Simulation summary

Task: estimate the DFT-PBEsol result for a (10-10) slab of Ge3Sn (No. 164) (H-terminated 3.6 Å slab).
Answer: slab thickness between the outermost non-H nuclei 2.292 angstrom and closest contact distance among atoms other than hydrogen 2.430 angstrom

Q: What does DFT-PBE give for Si3CGe2 (No. 156) (remark: doubtful: it includes the strain energy of another functional's geometry)?
A: The heat of formation is 0.34 eV/atom.

Q: What does DFT-PBE give for Li2Fe2PAs (No. 99)?
A: The cell length a is 3.737 angstrom and the cell parameter along the c axis is 5.994 angstrom.

Task: estimate the DFT-PBE result for a (10-10) thin film of zirconium nitride (≈8 Å thick, Zr → W substitution at the outermost Zr sites).
Answer: work function Φ 4.06 eV